First-principles data

Crystal  Symmetry  Case  Functional  Remark  Maximum zone-center phonon frequency (no LO-TO splitting) [cm-1]
L12 TiPd$_3$  -  +2% (001) biaxial strain, out-of-plane dimension fixed  DFT (PBEsol)  without LO-TO splitting  203
Cs5AuBr4  I4/mmm  -  r2SCAN+D3(BJ)-ATM  without LO-TO splitting  94
cubic Co$_3$PtN  Pm$\bar{3}$m  -  MACE-MPA-0 (machine-learned potential)  without LO-TO splitting  414
CaAuMnSi2  I-4m2  -  DFT (PBEsol)  without LO-TO splitting  383
rhombohedral AlFBrI  R3m  in the ScFBrI lattice  BEEF-vdW  without LO-TO splitting  342
orthorhombic HfNbTa$_2$Ge$_2$  Cmcm  pressure: 10 GPa  r2SCAN meta-GGA  without LO-TO splitting  292
rhombohedral Sr$_2$AuAs  R3m  -  r2SCAN meta-GGA  without LO-TO splitting  157
trigonal CV$_2$  P$\bar{3}$m1  -  HISS  without LO-TO splitting  736
orthorhombic Y$_3$GaO$_6$  Cmc2$_1$  pressure: 4 GPa  r2SCAN meta-GGA  without LO-TO splitting  689
tetragonal CaCdSe$_2$  P4/mmm  -  MACE-MPA-0 (machine-learned potential)  without LO-TO splitting  185
orthorhombic MgAgZn$_2$  Cmmm  -  DFT (PBEsol)  without LO-TO splitting  278
Cu2PdZn4  I4/mmm  -  DFT (PBEsol)  without LO-TO splitting  262
rhombohedral Zr$_2$IrCo$_3$  R$\bar{3}$m  -  DFT (PBEsol)  without LO-TO splitting  305
cubic Co$_3$Si  Pm$\bar{3}$m  -0.75% isotropic strain within the (111) plane  HSE06 hybrid DFT  without LO-TO splitting  324
cubic strontium hexafluorozirconate (SrZrF$_6$)  Fm$\bar{3}$m  -  HSE06 hybrid DFT  without LO-TO splitting  618
tetragonal Ti$_2$ZrVGe$_2$  P$\bar{4}$m2  -  DFT (PBEsol)  without LO-TO splitting  321